With optPBE-vdW, we obtain for a (010)-oriented surface of CsRb4F5 (C2/m) (d_slab = 8.0 Å) a calculated lowest direct bandgap of 3.946 eV.
With HSE06, we obtain for CsMgTlTe2 (C2/m) a calculated lowest direct bandgap of 2.381 eV.